Simulation summary

low-density a-InGaZnO₄ (ρ = 4.75 g/cm³), Ga atom (bonded to 4 O; 3.15 Å from the defect) at interstitial H (charge -1; as H on metal; nearest metals Ga at 1.6 Å, In at 2.9 Å, Zn at 2.9 Å, In at 3.1 Å and Zn at 3.1 Å); LAK on r2SCAN geometries (remark: such values missed their lab check; a learned potential made the glass; the structure isn't a minimum in HSE06; usually not the lowest form at this charge; includes a lasting rearrangement of the glass); quadrupole interaction constant C_Q of the ⁷¹Ga nucleus: -20.1 MHz
amorphous indium gallium oxide with an atomic In:Ga ratio of 2:1, Ga atom (bonded to 6 O at 1.91 to 2.12 Å), melt-quench model no. 2, without defects; r2SCAN with semicore states (remark: such values missed their lab check; a learned potential made the glass; the sign means little, as η is near 1); quadrupole interaction constant C_Q of the ⁷¹Ga nucleus: 18.8 MHz
amorphous In-Ga-Zn-O (In:Ga:Zn = 2:1:2), Ga atom (bonded to 4 O at 1.84 to 1.97 Å), melt-quench model no. 3, without defects; r2SCAN with semicore states (remark: such values missed their lab check; a learned potential made the glass); quadrupole interaction constant C_Q of the ⁷¹Ga nucleus: 29.9 MHz
amorphous gallium zinc oxide with an atomic Ga:Zn ratio of 5:1, Ga atom (neighbours O at 1.84, 1.86, 1.99, 2.01 and 2.11 Å; nearest metal Ga at 2.83 Å; 3.4 Å from the defect) at interstitial H (charge +1; as a hydroxyl; nearest metals Ga at 2.4 Å, Ga at 2.6 Å, Ga at 2.6 Å, Ga at 2.8 Å and Ga at 3.4 Å); DFT-r2SCAN (remark: such values missed their lab check; a learned potential made the glass; includes a lasting rearrangement of the glass); quadrupole interaction constant C_Q of the ⁷¹Ga nucleus: -17.2 MHz; electric-field-gradient (EFG) asymmetry η: 0.84
amorphous Ga-Zn oxide (Ga:Zn = 1:1), Ga atom (bonded to 4 O at 1.80 to 1.92 Å), defect-free, quenched sample 2; r2SCAN with semicore states (remark: such values missed their lab check; a learned potential made the glass); quadrupole interaction constant C_Q of the ⁷¹Ga nucleus: -13.7 MHz
amorphous In-Ga-Zn-O (In:Ga:Zn = 3:1:1), Ga atom (bonded to 4 O; 2.91 Å from the defect) at interstitial H (charge -1; as a hydroxyl; nearest metals Ga at 2.3 Å, In at 2.5 Å, In at 2.5 Å, In at 2.8 Å and Ga at 2.9 Å); DFT-r2SCAN (remark: such values missed their lab check; a learned potential made the glass; it may ionize in a larger cell; metals trap two of the electrons, and in HSE06 such forms are almost never as stable as charge +1; includes a lasting rearrangement of the glass; the sign means little, as η is near 1); quadrupole interaction constant C_Q of the ⁷¹Ga nucleus: -15.3 MHz; electric-field-gradient (EFG) asymmetry η: 0.97
amorphous indium gallium oxide with an atomic In:Ga ratio of 1:5, Ga atom (bonded to 4 O; 2.57 Å from the defect) at interstitial H (charge -1; as H on metal; nearest metals Ga at 1.6 Å, Ga at 2.6 Å, Ga at 3.1 Å, Ga at 3.2 Å and Ga at 3.3 Å); DFT-r2SCAN (remark: such values missed their lab check; a learned potential made the glass; usually not the lowest form at this charge); quadrupole interaction constant C_Q of the ⁷¹Ga nucleus: 8.6 MHz; electric-field-gradient (EFG) asymmetry η: 0.85
amorphous In-Ga-Zn-O (In:Ga:Zn = 2:1:1), Ga atom (bonded to 5 O; 3.77 Å from the defect) at an O vacancy holding one H (charge +1; as H on metal; the missing O was bonded to 3 In and 1 Zn; nearest metals In at 1.9 Å, In at 2.2 Å, In at 2.3 Å, Ga at 3.5 Å and Zn at 3.5 Å); LAK on r2SCAN geometries (remark: such values missed their lab check; a learned potential made the glass; includes a lasting rearrangement of the glass); quadrupole interaction constant C_Q of the ⁷¹Ga nucleus: 18.3 MHz
amorphous In-Ga-Zn-O (In:Ga:Zn = 1:2:1), Ga atom (neighbours O at 1.86, 1.94, 1.97 and 2.14 Å; H at 1.61 Å; nearest metal Ga at 2.94 Å; 1.61 Å from the defect) at an O vacancy holding one H (charge +1; as H on metal; the missing O was bonded to 3 Ga; nearest metals Ga at 1.9 Å, Ga at 2.3 Å, Ga at 2.3 Å, Zn at 2.5 Å and Ga at 3.4 Å); DFT-r2SCAN (remark: such values missed their lab check; a learned potential made the glass; the sign means little, as η is near 1); quadrupole interaction constant C_Q of the ⁷¹Ga nucleus: 14.7 MHz; electric-field-gradient (EFG) asymmetry η: 0.99
amorphous In-Ga-Zn oxide (In:Ga:Zn = 1:1:2), Ga atom (bonded to 4 O at 1.85 to 1.89 Å), defect-free, quenched sample 4; DFT-r2SCAN (remark: such values missed their lab check; a learned potential made the glass); quadrupole interaction constant C_Q of the ⁷¹Ga nucleus: 7.5 MHz; electric-field-gradient (EFG) asymmetry η: 0.50
amorphous In-Ga-Zn-O (In:Ga:Zn = 2:3:1), Ga atom (bonded to 4 O; 3.55 Å from the defect) at an O vacancy (charge 0; the missing O was bonded to 1 In and 2 Ga; nearest metals Ga at 1.5 Å, Ga at 1.5 Å, In at 2.3 Å, Ga at 2.7 Å and Ga at 3.5 Å); HSE06 on r2SCAN geometries (remark: such values missed their lab check; a learned potential made the glass); quadrupole interaction constant C_Q of the ⁷¹Ga nucleus: -23.9 MHz
non-crystalline Ga₂O₃, Ga atom (bonded to 4 O; 3.76 Å from the defect) at interstitial H (charge +1; as a hydroxyl; nearest metals Ga at 2.5 Å, Ga at 2.6 Å, Ga at 2.6 Å, Ga at 3.2 Å and Ga at 3.3 Å); DFT-r2SCAN (remark: such values missed their lab check; a learned potential made the glass); quadrupole interaction constant C_Q of the ⁷¹Ga nucleus: -7.7 MHz; electric-field-gradient (EFG) asymmetry η: 0.70
amorphous indium gallium oxide with an atomic In:Ga ratio of 3:1, Ga atom (bonded to 4 O; 2.79 Å from the defect) at interstitial H (charge -1; as a hydroxyl; nearest metals In at 2.7 Å, In at 2.7 Å, In at 2.7 Å, Ga at 2.8 Å and In at 3.2 Å); HSE06 on r2SCAN geometries (remark: such values missed their lab check; a learned potential made the glass; metals trap two of the electrons, and in HSE06 such forms are almost never as stable as charge +1; includes a lasting rearrangement of the glass); quadrupole interaction constant C_Q of the ⁷¹Ga nucleus: 23.8 MHz
amorphous In-Ga-Zn-O (In:Ga:Zn = 10:1:1), Ga atom (bonded to 5 O; 3.50 Å from the defect) at interstitial H (charge +1; as a hydroxyl; nearest metals In at 2.5 Å, In at 2.6 Å, In at 2.7 Å, In at 2.9 Å and In at 3.1 Å); HSE06 on r2SCAN geometries (remark: such values missed their lab check; a learned potential made the glass; includes a lasting rearrangement of the glass); quadrupole interaction constant C_Q of the ⁷¹Ga nucleus: 7.4 MHz
amorphous In-Ga-Zn oxide (In:Ga:Zn = 1:4:1), Ga atom (bonded to 4 O; 2.93 Å from the defect) at interstitial H (charge -1; as a hydroxyl; nearest metals Ga at 2.4 Å, Ga at 2.5 Å, Ga at 2.9 Å, In at 3.1 Å and Ga at 3.3 Å); LAK on r2SCAN geometries (remark: such values missed their lab check; a learned potential made the glass; metals trap two of the electrons, and in HSE06 such forms are almost never as stable as charge +1; the sign means little, as η is near 1); quadrupole interaction constant C_Q of the ⁷¹Ga nucleus: 20.1 MHz
amorphous In-Ga-Zn-O (In:Ga:Zn = 1:3:2), Ga atom (bonded to 4 O; to 5 O without the defect; 2.34 Å from the defect) at interstitial H (charge -1; as a hydroxyl; nearest metals Ga at 2.3 Å, Zn at 2.6 Å, Ga at 2.7 Å, Zn at 2.9 Å and Zn at 3.3 Å); LAK on r2SCAN geometries (remark: such values missed their lab check; a learned potential made the glass; metals trap two of the electrons, and in HSE06 such forms are almost never as stable as charge +1); quadrupole interaction constant C_Q of the ⁷¹Ga nucleus: 28.5 MHz